DFT results

With DFT (r2SCAN), we obtain for Y2NiAs2 [P63/mmc] an unscreened intraband plasma energy of 2.15 eV, a minimum Drude plasma frequency over polarization directions of 1.63 eV, an energy of the lowest-lying plasmon of 0.58 eV, a width of the transparent region above the plasmon frequency of 0.00 eV, an opaque-surface solar absorptance α_sol of 58 % and a visible transmittance T_vis at a film thickness of 10 nm of 34 %.

Calculations on MgRhIr2 [Imma] with DFT (r2SCAN) yield an unscreened intraband plasma energy of 6.56 eV, a minimum Drude plasma frequency over polarization directions of 5.77 eV, a −Re(ε)/Im(ε) at a wavelength of 633 nm of 0.85, an opaque-surface solar absorptance α_sol of 24 %, a visible transmittance T_vis at a film thickness of 10 nm of 17 % and a bandwidth of hyperbolic dispersion of 0.00 eV.

Calculations on Hf3In3Al2 [P-62m] with DFT (r2SCAN) yield an unscreened intraband plasma energy of 3.33 eV, a minimum Drude plasma frequency over polarization directions of 2.08 eV, an energy of the lowest-lying plasmon of 14.74 eV, an opaque-surface solar absorptance α_sol of 44 %, a visible transmittance T_vis at a film thickness of 10 nm of 20 % and a bandwidth of hyperbolic dispersion of 0.00 eV.

With DFT (r2SCAN), we obtain for FeNi9Al2 [P4/mmm] an unscreened intraband plasma energy of 4.26 eV, a minimum Drude plasma frequency over polarization directions of 3.80 eV, an energy of the lowest-lying plasmon of 13.14 eV, a −Re(ε)/Im(ε) at a wavelength of 633 nm of 0.40, an opaque-surface solar absorptance α_sol of 32 % and a visible transmittance T_vis at a film thickness of 10 nm of 16 %.